Simulation summary

formula, space group, system, functional, remark, result
NaKO, R3m, -, MACE-MPA-0 (machine-learned potential), -, formation energy from the elements -1.16 eV/atom
Lu2AsBi, R-3m, -, HISS, without LO-TO splitting, top zone-centre optical mode 168 cm-1
lanthanum nitride, P63/mmc, -, HSE06 hybrid DFT, -, calculated bandgap 1.21 eV
Ba2Ga2Al2Se7S, Cm, -, DFT (PBEsol), -, static ε_r 9.6
W3Zn2CdGa6, Fmmm, -, PET-OMAD-S (machine-learned potential), without LO-TO splitting, top zone-centre optical mode 249 cm-1
Sb2Se2Te, R3m, uniaxial strain ∥ [0001]: -3%, OFR2, -, calculated bandgap 0.33 eV
Ta2VC2Si, I4mm, -, PBEsol+DMFT, -, largest persistent d-electron local moment in the paramagnet 0.154 μB; maximum equal-time d-shell moment 1.752 μB; quasiparticle mass enhancement factor m*/m_b 1.100
Y3AsS2, P-3m1, -, PET-OMat-S (machine-learned potential), -, bulk modulus B 85 GPa
MAX-phase Ti2AlN, -, -, r2SCAN meta-GGA, -, density of states N(E) averaged over approximately E_F ± 0.2 eV 0.445 states/eV per atom
LuCuS2, P-421m, -, optB88-vdW, doubtful: the cell isn't fully relaxed, formation energy from the elements -1.58 eV/atom
normal spinel magnesium orthostannate, -, -, DFT (PBEsol), -, formation energy from the elements -2.35 eV/atom
CaInPd2, P4/mmm, -, HSE12, -, density of states N(E) averaged over approximately E_F ± 0.4 eV 0.245 states/eV per atom